| crystal | space group | system | theory | remark | result |
|---|---|---|---|---|---|
| gas-phase DEA reaction MoOBr2 + e⁻ → MoOBr + Br⁻ | - | - | CCSD(T)//ωB97X-D3(BJ) | not checked against measurements; some of this molecule's thresholds have a large triples correction | thermochemical onset at 0 K 0.50 eV |
| polar orthorhombic (Pca21) Hf0.5Zr0.5O2 with Ca on 3.12% of the cation sites and compensating vacancies on 1.56% of the O sites | - | (001) film at 0% biaxial strain, one quasi-random Zr16Hf15CaO63 cell, uniform polarization reversal with the polar and spacer layers swapping roles | r2SCAN+rVV10 | - | average volume per cation in the transition-state structure 33.72 Å^3; calculated band-gap energy (at the transition state) 4.32 eV |
| second intermediate in the aqueous cleavage of the Si-O bond of Si(OH)3-OSiH3 (a cluster model of SiO2) by water (helped by acetic acid) | - | 3 further explicit waters, etchant at 1 mol/L, associative path; at this point: adduct | ωB97M-V/SMD//B3LYP-D4 | - | Si–O(leaving group) Wiberg bond index 0.52; IAO-derived charge of the silicon center 1.86 e; q_IAO(leaving O) -1.02 e |
| single Ir adatom at a B-type step on Ir(111) with Ta in every other edge site | - | - | RPBE | the added element's arrangement is assumed | energy at the lower step edge relative to the terrace -1.067 eV |
| bare Mo(110) | - | ordered monolayer of the phosphonic acid C6H7O3P (R-PO(OH)2 → RPO3* + H2, R = phenyl), 3.58 molecules per nm², 1 per cell | rev-vdW-DF2 | - | mean number of adsorbate–substrate bonds 5 per molecule; bond length ⟨r(O_mol–Mo_surf)⟩ 2.25 angstrom |
| β-Si3N4(0001) with 6.0 OH/nm² and 6.0 NH/nm² | - | reaction O-H* + Ru(dmbd)(CO)3 → O-Ru(CO)3(dmbd·H)* (Ru(dmbd)(CO)3 = tricarbonyl(2,3-dimethylbutadiene)ruthenium), 1.50 nm² cell, gas at 10 Pa | transition-state theory on optB88-vdW//r2SCAN+rVV10 | r2SCAN+rVV10 missed its lab check on sticking probabilities; the product can fall back, so it assumes a further step that takes 1 s; the saddle may be that of another motion; the slab has a lower form | log10 of the net rate per site in s⁻¹ at 150 °C, ignoring competing reactions -9.1; log10 of the net rate per site in s⁻¹ at 250 °C, ignoring competing reactions -10.3; log10 of the net rate per site in s⁻¹ at 350 °C, ignoring competing reactions -11.1; log10 of the net rate per site in s⁻¹ at 450 °C, ignoring competing reactions -11.6 |
| aqueous-phase water attack that cleaves the Si-C bond of a low-k carbon-doped oxide model (the Si(OH)F2-CH3 cluster) | - | 3 further explicit waters, in pure water, associative path | PBE0-D3(BJ)/SMD//B3LYP-D4 | this method missed its lab check | free energy of activation ΔG_act (25 °C, max. rise from reactants or any prior minimum) 159.9 kJ mol⁻¹; log₁₀(k_TST/s⁻¹) per bond (pure H₂O, 25 °C) -15.2 |
| N-for-O substitution in amorphous In-Zn oxide with 1 In to every 3 Zn | - | charge +1, as N bonded to an O, with O bonded to Zn at 2.01 Å, Zn at 2.16 Å, In at 2.35 Å, and N bonded to Zn at 1.96 Å, Zn at 1.99 Å, Zn at 2.16 Å, In at 2.28 Å | r2SCAN meta-GGA | a learned potential made the glass; in a larger cell the conduction band may take its electrons | O–N bond length 1.608 angstrom; highest defect-mode frequency in the harmonic, fixed-host approximation 657 cm⁻¹; net charge on that O (Bader partitioning) -0.87 e; net charge on that N (Bader partitioning) -0.99 e |
| bond scission in a free TiF4(OH2) molecule to form TiF4 and H2O | - | - | PBE0-D3(BJ)//ωB97X-D3(BJ) | not checked against measurements | BDE(0 K) 0.43 eV |
| methylated amorphous SiO2 (a model of SiOCH), with 2.8 Si-CH3 and 1.4 OH per nm² | - | reaction Ru(tmm)(CO)3 → Ru(tmm)(CO)2* + CO (Ru(tmm)(CO)3 = tricarbonyl(trimethylenemethane)ruthenium) at a full inhibitor layer of butyl(dimethylamino)dimethylsilane (bound by SiMe2(nBu)(NMe2) + H* → SiC6H15* + C2H7N; 0.7 per nm²), 1.45 nm² cell | HSE06-D3(BJ)//r2SCAN+rVV10 | not checked against measurements; one patch of a glass that a learned potential made; the slab may have a lower form | reaction energy with the products still adsorbed, referenced to the separated reactants 1.32 eV; ΔEr for non-interacting reactants going to non-interacting products 1.54 eV |
| gaseous HfEtCl | - | name: chloro(ethyl)hafnium | ωB97M-V//ωB97X-D3(BJ) | the spin-orbit correction may lower a closed shell slightly too much | multiplicity of the most stable spin state 1 |
| transition state of the gas-phase protolysis Si(CH3)3(N(CH3)2) + HCl → SiCl(CH3)3 + HN(CH3)2 | - | singlet path | ωB97X-D3(BJ) | - | d(H–N) of the forming bond 1.02 angstrom; Mayer bond order of the developing hydrogen–nitrogen bond 0.91 |
| H2_i molecule in a-In-Ga-Zn-O at an In:Ga:Zn atomic ratio of 2:1:2 | - | mean over sites beside voids | HSE06 + transition-state theory with r2SCAN prefactors | a learned potential made the glass; not checked against measurements | log10 of the lowest-barrier reaction rate (per second) from H2 to metal-bound H and hydroxyl at 100 °C in charge state 0 7.6; log10 of the lowest-barrier reaction rate (per second) from H2 to metal-bound H and hydroxyl at 250 °C in charge state 0 8.9; log10 of the lowest-barrier reaction rate (per second) from H2 to metal-bound H and hydroxyl at 400 °C in charge state 0 9.6 |
| gaseous Ru(CO)(NH3) | - | name: ammine(carbonyl)ruthenium | B2GP-PLYP-D3(BJ)//ωB97X-D3(BJ) | not checked against measurements; spin-contaminated; an electronic state is unsure | vertical electron affinity 0.51 eV; AEA 0.63 eV; vertical detachment energy (VDE) of the anion 0.63 eV |
| reaction cyclo[CH(SiI)CHCHCHCH]* → (Cp)* + SiI* on Co/Si-terminated CoSi(100) | - | - | optB88-vdW//rev-vdW-DF2 | not checked against measurements | reaction energy E_rxn, non-interacting separate adsorbates 0.07 eV |
| gaseous AlF3(PMe3) | - | name: trifluoro(trimethylphosphine)aluminium | ωB97M-V//ωB97X-D3(BJ) | not checked against measurements | vertical ionization energy 10.65 eV; adiabatic ionization energy (cation is a weakly bound complex of fragments) 9.04 eV |
| amorphous Ga-Zn-O with Ga:Zn = 1:2 | - | Ga atom (bonded to 5 O; 3.86 Å from the defect) at interstitial H (charge +1; as a hydroxyl; nearest metals Ga at 2.4 Å, Zn at 2.5 Å, Zn at 2.6 Å, Ga at 2.8 Å and Zn at 3.1 Å) | LAK on r2SCAN geometries | such values missed their lab check; a learned potential made the glass | gallium-71 quadrupolar coupling C_Q -11.5 MHz |
| Pd5CdAs | P4/mmm | r2SCAN structure | HSE06 + Boltzmann transport with a constant relaxation time | the same calculation in r2SCAN missed its lab check on Hall coefficients for a constant mean free path; a component's sign depends on the scattering that is assumed | weak-field ordinary Hall coefficient at 295 K with the magnetic field along the a axis 1.58 ×10⁻¹⁰ m³/C; initial slope dρ_H/dB of the ordinary Hall resistivity at 295 K for B ∥ c (negative if electron-like) -1.17 ×10⁻¹⁰ m³/C; ordinary Hall coefficient R0 in the weak-field limit at 295 K, averaged over directions (negative for electron-like carriers) 0.662 ×10⁻¹⁰ m³/C |
| amorphous In-Ga-O with In:Ga = 1:5 | - | In atom (bonded to 6 O at 2.04 to 2.32 Å), defect-free, quenched sample 2 | LAK on r2SCAN geometries | such values missed their lab check, which had only other elements; a learned potential made the glass | QCC C_Q for In-115 198 MHz |
| a-InGaZnO (In:Ga:Zn = 3:1:1) | - | O atom (bonded to 1 In and 2 Ga; to 2 In and 2 Ga without the defect; 2.66 Å from the defect) at an O vacancy (charge 0; the missing O was bonded to 3 In and 1 Ga; nearest metals In at 2.1 Å, In at 2.1 Å, Ga at 2.2 Å, In at 2.4 Å and In at 2.6 Å) | r2SCAN meta-GGA | such values missed their lab check; a learned potential made the glass; it may ionize in a larger cell | ¹⁷O quadrupolar coupling constant C_Q 4.54 MHz; asymmetry parameter η of the electric field gradient tensor 0.73 |
| bare, unpassivated amorphous InGaZnO4 | - | surface Zn atom (bonded to 3 O, and to C and Zn of the adsorbate; 1.5 Å below the adsorbate-free surface's top heavy atom) beside intact adsorbed ZnMe2, coverage 0.86 per nm² | PBEsol ΔSCF on r2SCAN+rVV10 geometries | its lab check passed, but had no case like this; one small patch, and a learned potential made the glass; at best metastable, as a reacted form is lower | Zn 2p3/2 core-level shift with respect to the substrate line 0.36 eV |
| gas-phase reaction cyclo[C(CHCH2)CHCHCHCHCH] → cyclo[C(CHCH)CHCHCHCHCH] + H | - | - | RPBE//PBE0-D3(BJ) | not checked against measurements | enthalpy change for the reaction at 298 K 435.2 kJ mol⁻¹ |
| nickel acetylacetonate, Ni(acac)2, on clean Cu(111) | - | coverage 0.67 per nm², intact | r2SCAN+rVV10 | - | net QTAIM charge of the adsorbate -0.02 e; ΔWF on adsorption -1.17 eV |
| gas-phase reaction In(NH2)3 → In(NH2)2 + NH2 | - | - | CCSD(T)//PBE0-D3(BJ) | not checked against measurements | enthalpy of bond dissociation at 298 K 300.1 kJ mol⁻¹ |
| abstraction reaction IrCl3 + SiH3 → IrCl2 + SiH3Cl in the gas phase | - | - | ωB97M-V//ωB97X-D3(BJ) | this method missed its lab check on activation energies; strong spin-orbit coupling is left out | 298 K activation enthalpy along the spin-quartet route from the free reactants -199.3 kJ mol⁻¹ |
| cubic boron monoarsenide | F-43m | O interstitial defect (O_i), neutral, 1e20 defects/cm³ | HSE06 (partly with r2SCAN force constants) + T-matrix and Boltzmann transport | the same calculation in r2SCAN missed its lab check; from a small supercell, whose images affect the defect strongly; rough, as an atom is too loosely held to be harmonic | suppression of the phonon thermal conductivity at 300 K 86 %; increase in inverse thermal conductivity at 300 K 3.8 m K/kW |
| amorphous In-Zn-O with In:Zn = 1:5 | - | O atom (bonded to 1 In and 3 Zn; 3.92 Å from the defect) at interstitial H (charge -1; as H on metal; nearest metals Zn at 1.6 Å, Zn at 1.9 Å, Zn at 2.4 Å, Zn at 2.4 Å and Zn at 2.9 Å) | HSE06 on r2SCAN geometries | such values missed their lab check; a learned potential made the glass; usually not the lowest form at this charge; the sign means little, as η is near 1 | ¹⁷O quadrupolar coupling constant C_Q -1.41 MHz |
| Si4O5N2-covered Si(001) | - | Si atom (bonded to 4 O at 1.59 to 1.78 Å; 1.7 Å from the defect's centre; 4.7 Å into the amorphous Si4O5N2 from the interface) at an N vacancy (charge +1; 3.7 Å into the amorphous Si4O5N2 from the interface) in a stack | HSE06 ΔSCF | atoms' shifts narrowly missed their lab check; one small model of the interface; atoms move off their sites; the frozen core made Si's shifts 12% too large in test molecules; includes this model's interface dipole | binding-energy shift of the Si 2p photoemission line from its mean position in the defect-free Si interior 5.81 eV |
| bare Ta(110) | - | ordered monolayer of the thiol C2H6S (R-SH → RS* + ½ H2, R = ethyl), 4.35 molecules per nm², 1 per cell | optB88-vdW on rev-vdW-DF2 geometries | this kind of calculation missed its lab check; such changes were mostly too negative; noisy by about 0.05 eV | work function change upon coating -2.33 eV |
| rhodium aluminide (RhAl) | Pm-3m | nitrogen atoms inserted at random interstitial positions, 6.1 per 100 lattice sites | r2SCAN on PBEsol geometries | a cell changed shape, which a film might not allow; not fully relaxed | approximate Rh share of the projected DOS at the Fermi level 93 %; approximate Al share of the projected DOS at the Fermi level 3 %; approximate N share of the projected DOS at the Fermi level 4 % |
| aqueous cleavage of the Si-O bond of Si(OSiH3)2(CH3)-OSiH3 (a cluster model of a low-k organosilicate) by H2O2 (keeping its O-O bond) | - | 3 further explicit waters, etchant at 1 mol/L, associative path | PBE0-D3(BJ)/SMD//B3LYP-D4 | this method missed its lab check; in ωB97M-V/SMD it lies below a neighboring minimum, so is no barrier from that side | G_rel of the 1st TS (Si–O formation with 2-fold H transfer, 25 °C, separated reactants as reference) 103.4 kJ mol⁻¹; relative Gibbs energy of TS2 at 25 °C (Si-O cleavage and 2 H transfers, separated reactants set to zero) 104.8 kJ mol⁻¹ |
| niobium monoarsenide (NbAs) | I41md | freestanding 0.59 nm (001) film, 4 atomic layers, unlike faces with the top one Nb-terminated, with 8.3 N atoms/nm² adsorbed in an ordered layer on the top face | r2SCAN meta-GGA | - | density of states at the Fermi energy per conductor atom 1.09 states/(eV atom) |